Computed values

formula & symmetry & case & method & remark & substitution energy E$_{sub}$ [eV] \\
\hline
Fe$_{2}$B & I4/mcm & Ru$_{\mathrm{Fe}}$ defect, 1 in 16 & SevenNet-0 (machine-learned potential) & - & 0.50 \\
β-MoB$_{2}$ & - & Mn$_{\mathrm{Mo}}$ defect, 1 in 8 & DFT-r2SCAN & doubtful: a missing or small moment may come from starting with too little spin, or none & 1.24 \\
Zr$_{3}$SSe$_{4}$Te & P3m1 & I$_{\mathrm{S}}$ defect, 1 in 4 & PET-OMAD-S (machine-learned potential) & doubtful: it includes the strain energy of another functional's geometry & 0.65 \\
Y8GaTe4S3 & R-3m & Se substituting for Te (site 1 of 2), 1 in 8 & rev-vdW-DF2 & doubtful: it includes the strain energy of another functional's geometry & -0.82 \\
tetragonal SrMoO$_{4}$ & - & Gd$_{\mathrm{Sr}}$ defect, 1 in 4 & DFT-r2SCAN & - & 0.16 \\
YFe2GeP & I4mm & S substituting for P, 1 in 5 & DFT-r2SCAN & - & 0.44 \\
V$_{2}$MoAl & P4$_{2}$/mmc & Re$_{\mathrm{Mo}}$ defect, 1 in 8 & r2SCAN+rVV10 & - & -0.65 \\
GaAlNP & P-4m2 & O$_{\mathrm{N}}$ defect, 1 in 8 & DFT-r2SCAN & - & -1.79 \\
LiIrSn$_{4}$ & Fmmm & Cu$_{\mathrm{Li}}$ defect, 1 in 4 & DFT-r2SCAN & - & 1.32 \\
FeSi-type RuGe & - & Si$_{\mathrm{Ru}}$ defect, 1 in 16 & DFT-r2SCAN & - & 1.95 \\
2H-NbSe$_{2}$ & - & P$_{\mathrm{Se}}$ defect, 1 in 36 & rVV10 & - & 0.78 \\
Co2WSi3 & P-4m2 & Mo substituting for W, 1 in 4 & DFT-PBEsol & - & -0.24 \\